Calculated properties

compound & symmetry & system & theory & remark & result \\
\hline
In-Zn-O in the amorphous phase (In:Zn at. ratio 1:5) & - & Zn atom (bonded to 4 O; 3.72 Å from the defect) at an O vacancy (charge 0; the missing O was bonded to 2 In and 2 Zn; nearest metals In at 1.2 Å, Zn at 2.0 Å, In at 2.5 Å, Zn at 2.7 Å and Zn at 3.6 Å) & HSE06 on r2SCAN geometries & such values missed their lab check; a learned potential made the glass & ⁶⁷Zn quadrupole coupling C_Q (eQV_zz/h) 8.9 MHz \\
H/Si(100)-(2×1) at 1 ML coverage (one H on each dimerized Si) & - & band of the Si-H stretch of SiH bonded to three Si (the 3rd highest in wavenumber of 3 such; one mode per cell) at the reacting site after the step Si-H* + Ir(acac)3 → Si-Ir(acac)2* + Hacac, 1.2 nm² cell & DFT-PBEsol & the product may have lower forms & mean bond length ⟨r⟩ of the stretching bonds 1.510 Å \\
V_O in a-In-Sb-O (In:Sb = 5:1) & - & mean over sites, Fermi level at the conduction band minimum, against ½O2 & HSE06 (relaxed in HSE06) & a learned potential made the glass; not checked against measurements & ΔE$_f$ (charge +2) 2.41 eV \\
ordered Hf$_{0.5}$Zr$_{0.5}$O$_2$ & Pc, no. 7 & pair made of Al at the Zr position and F at the O position, polar orthorhombic phase, Hf and Zr in alternate (001) planes, charge -1, spin 1/2, on the O site with 1 Hf and 2 Zr at a mean 2.11 Å, about C1 symmetry, nucleus: Zr with 7 O at 2.06 to 2.29 Å, 3.49 Å from the atom with the most spin & DFT-HSE06 & hardly checked against measurements for such a metal; much of the isotropic part may be the PAW potential's error; the isotropic part is numerically unsure by about 3 MHz; the orbital term is left out, and may be large; the isotropic part lacks core polarization & A(⁹¹Zr) principal value (smallest in magnitude) 6.46 MHz; intermediate-magnitude principal value of the ⁹¹Zr hyperfine tensor 10.8 MHz; ⁹¹Zr hyperfine interaction tensor eigenvalue of greatest magnitude 12.6 MHz \\
cubic CdTe & - & Zn in an interstitial position & r2SCAN+rVV10 & - & zinc Bader net charge at a total defect charge of +2 0.65 e; zinc Bader net charge at a total defect charge of 0 0.02 e \\
amorphous oxide with a metal composition of In:Ga:Zn = 1:2:1 & - & O atom (neighbours Ga at 1.94 Å (which has 5 O), Ga at 1.98 Å (5 O), Zn at 1.99 Å (4 O), Zn at 2.48 Å (4 O); 2.53 Å from the defect) at an O vacancy (charge 0; the missing O was bonded to 1 In and 2 Zn; nearest metals Zn at 1.6 Å, In at 1.6 Å, Zn at 1.9 Å, Ga at 3.4 Å and Ga at 3.6 Å), 1 eV broadening, energy scale calibrated to ZnO's measured peak & r2SCAN with a full core hole & such values missed their lab check; a learned potential made the glass & oxygen K-edge XAS onset (0.25 Mb cross-section threshold) 531.92 eV; O K-edge XAS centroid (528–548 eV) 538.27 eV; O K-edge XANES peak energy (peak 1 of 4) 533.5 eV; O K-edge absorption peak energy (2nd of 4 peaks) 534.9 eV; O K-edge absorption peak energy (3rd of 4 peaks) 540.5 eV; energy position of peak 4 of 4 in the O K-edge X-ray absorption near-edge structure 542.9 eV \\
cubic BN & - & pair made of C at the N position and H in an interstitial position, charge 0, Cs symmetry, atom: the defect's C, with 1 H and 4 B as neighbours & DFT-r2SCAN & - & Einstein frequency along the stiffest axis (all other atoms fixed) 1212 cm^-1; ν̃_E (intermediate-stiffness axis, all other atoms fixed) 1029 cm^-1; Einstein wavenumber along the softest principal axis (all other atoms fixed) 696 cm^-1 \\
extra O atom at an interstitial site near the amorphous ZrO$_2$/amorphous SiO$_2$ interface & - & 0.8 Å into the amorphous ZrO2 from interface 1, bonded to 2 O at charge +2, bonded to 3 Zr at charge -2 & DFT-r2SCAN & one site in one model; the defect moves or rebonds away from this site; not converged with the cell's size; its depth differs with its charge; the same calculation in HSE06 missed its lab check & E$_t$ − E$_v$ (+2/0), a-ZrO$_2$ 0.53 eV; E$_t$ − E$_v$ (0/-2), a-ZrO$_2$ 0.91 eV \\
InGaZnO$_4$ quenched into the amorphous state at 270 K ps⁻¹ & - & In atom (neighbours O at 2.04, 2.06, 2.10, 2.11 and 2.31 Å; nearest metal Zn at 2.94 Å; 7.41 Å from the defect) at an O vacancy holding one H (charge 0; as H on metal; the missing O was bonded to 2 In and 2 Zn; nearest metals Zn at 1.7 Å, Zn at 1.8 Å, Ga at 2.7 Å, In at 2.7 Å and Ga at 3.3 Å) & DFT-r2SCAN & not checked against measurements; a learned potential made the glass; it may ionize in a larger cell; this method's Ga and In couplings were 30 to 70% too small in two measured radicals; the isotropic part lacks core polarization; this form is never the stable one in HSE06 & isotropic hyperfine interaction with the indium-115 nucleus 69.5 MHz; smallest-magnitude principal value of the ¹¹⁵In hyperfine tensor 68.4 MHz; principal ¹¹⁵In hyperfine coupling constant of intermediate magnitude 68.6 MHz; ¹¹⁵In hyperfine coupling tensor principal component (largest in magnitude) 71.6 MHz \\
α-cristobalite SiO2(101) with 4.9 single silanols per nm² & - & band of the symmetric Si-C stretch of CH3 bonded to Si (mixed with the symmetric Si-O stretch of O bonded to two Si; one mode per cell) at the reacting site before the step O-SiMe3* + Si2Cl6 → O-Si(SiCl3)Cl2* + SiMe3Cl (earlier: SiMe3(NMe2) binds at O-H and loses NMe2 as HNMe2; SiCl3 = trichlorosilyl), 1.6 nm² cell & rev-vdW-DF2 & such values missed their lab check in r2SCAN+rVV10; less sure, as it couples to atoms that were held & harmonic frequency 579 cm^-1 \\
α-Ge & - & substitutional Mo, in its lowest form at each charge & DFT-HSE06 & the spin is unsure & formation energy relative to the unstrained crystal at -1.5% hydrostatic volume strain, charge -1, Fermi energy at the valence band edge 28 meV; formation energy relative to the unstrained crystal at -2% biaxial strain in the (001) plane, most stable orientation, defect charge -1, Fermi energy at the valence band edge -105 meV \\
single Zr adatom at a close-packed step of Ir(100) & - & - & r2SCAN+rVV10 & - & d$_{NN}$(Ir) at the step foot 2.62 Å; Bader net atomic charge at the bottom of the step 1.65 e; Hirshfeld local magnetic moment magnitude at the bottom of the step 0.00 μ_B \\
Cl-terminated Si$_{0.5}$Ge$_{0.5}$(100)-(2×1) with one Cl per dimer atom & - & etch step (*Ge)(*Si)GeCl2 + H(g) → (*Ge)GeHCl2 + *Si• (H• breaking the Ge-Si back bond, from the Ge side; once the site has reacted with 1 Cl2), at a site with one Ge that starts bonded to Cl at 2.18, Cl at 2.27, Si at 2.44 and Ge at 2.52 Å, whose 2.44 Å bond breaks, 1.22 nm² cell & r2SCAN+rVV10 & includes the strain of a crowded layer; one random arrangement of the alloy & bond length d_Ge–H in the product for the bond formed in the reaction 1.53 Å \\
baddeleyite-type HfO$_2$ & - & pair made of Lu at the Hf position and Nb at the Hf position, charge 0, atom: Nb with 7 O at 1.89 to 2.25 Å, part of the defect & PBEsol ΔSCF on r2SCAN geometries & such values missed their lab check, which had only other elements & Nb 3d XPS chemical shift vs. Nb on the Hf site (q = +1) -0.29 eV \\
alpha-Al$_2$O$_3$ & - & Be at the Al position, net spin 1 μB at charge 0 and 0 μB at charge -1 & DD-r2SCAN & - & (-/0) charge transition level above the VBM 2.26 eV; (-/0) charge transition level below the CBM 7.88 eV \\
aqueous cleavage of the In-O bond of In(OH)2(H2O)-OGa(OH)2(H2O) (a cluster model of an oxide of In, Ga, Zn or Sn, such as IGZO or ITO) by H2O2 (keeping its O-O bond) & - & 3 further explicit waters, etchant at 1 mol/L, a path on which the metal first binds the new group & ωB97M-V/C-PCM//B3LYP-D4 & this method missed its lab check; the change with temperature is unreliable; the metal has fewer neighbors than in many solids, so may react far more easily than its film; the metal may hold too few waters; ωB97M-V's barriers on metals are below measured ones; forms with a further bridge, which can be much lower, were left out & log10(k$_{Eyring}$/s⁻¹) per bond at 80 °C with 1 mol/L etchant 7.3 \\